Simulation summary

[RPA@PBEsol] ZrV3Ru4 (space group Im-3m) (remark: doubtful: it includes the strain energy of another functional's geometry): ΔHf = -0.33 eV/atom
[DFT-LDA] C54 TiSi2 (space group Fddd), -1.2% uniaxial strain along [100]: density of states within about 0.2 eV of the Fermi energy = 0.377 states/eV per atom
[r2SCAN+rVV10] PtO2F2 (space group P-1): softest optical mode frequency at q = 0 (negative if unstable) = 114.6 cm^-1
[HISS] PtPdZn (space group I4mm): calculated Eg = 0.00 eV
[HSE06 hybrid DFT] Cs2GeP2 (space group Ibam): average volume per atom = 34.8 Å3/atom
[DFT (PBEsol)] Cd2HgBeS4 (space group R3m): average volume per atom = 22.1 Å3/atom
[DFT (PBEsol)] MgSnPbTe3 (space group Imm2): ΔHf = -0.48 eV/atom
[r2SCAN+D3(BJ)-ATM] RbLiMoO4 (space group I-4): average volume per atom = 18.1 Å3/atom